DFT results

We ran r²SCAN+rVV10 on delta-K3AlF6 and found that its magnetic moment is 0.00 μB/atom. We ran r²SCAN on La2ON (space group R-3m, rhombohedral) and found that its electrical resistivity due to phonon scattering at 300 K in the direction of highest conductivity, calculated with r²SCAN is 18.60 μΩ cm, its resistivity anisotropy ρ_max/ρ_min (r2SCAN) is 1.02, its phonon-limited resistivity at 77 K from the Ziman formula (r2SCAN) is 1.82 μΩ cm, its phonon-limited TCR at 300 K is 0.40 % per K, its τ_Drude (300 K, r2SCAN) is 9.5 fs and its plasma energy ħω_p (r2SCAN) is 5.23 eV. When K3Cu3P2 (space group Cmcm, orthorhombic) (gap: own, wavelength: 589, thickness: 500) is calculated with r²SCAN with spin-orbit coupling, by independent particles and with the shift to r²SCAN+rVV10's gap, the spread in the absorption edge across light polarizations with SOC is 0.56 eV, the maximum theoretical photovoltaic efficiency of a 500 nm thick absorber layer including spin-orbit coupling is 21.9 % and the high-frequency dielectric constant in the independent-particle approximation with spin-orbit coupling is 7.60. When PbSe6Br2 (space group C2/m) is calculated with r²SCAN+rVV10, the formation energy per atom is -0.29 eV per atom. We ran r²SCAN+rVV10 on La3ScSb3 (space group I4/mmm, tetragonal) and found that its ρ is 6.04 g/cm³, its decomposition energy (negative if stable) is 19 meV/atom, its cohesive energy is 4.91 eV per atom and its DOS at EF is 0.44 per eV per atom. When BaCuScSeS2 (space group Cmcm, orthorhombic) is calculated with r²SCAN, the formation energy per atom is -1.81 eV per atom. When alpha′-Ga2S3 (space group Cc, monoclinic) is calculated with r²SCAN, the theoretical band gap is 2.33 eV. Experiment gives it a band gap of 2.8 eV. We ran r²SCAN on AcBiBr (space group Cmcm, orthorhombic) (wavelength: 633, thickness: 10) and found that its chroma in the L*a*b* color space is 8, its solar absorptance of a flat surface is 61 %, its visible light transmission (VLT) at 10 nm film thickness is 65 %, its width of the spectral range with hyperbolic behavior is 1.55 eV and its absolute reflectance anisotropy between polarizations at 633 nm is 27 points.